| Crystal | Space group | Theory | Computed band gap [eV] |
|---|---|---|---|
| Pb4MgS3Se2 | I4mm | PBEsol | 0.53 |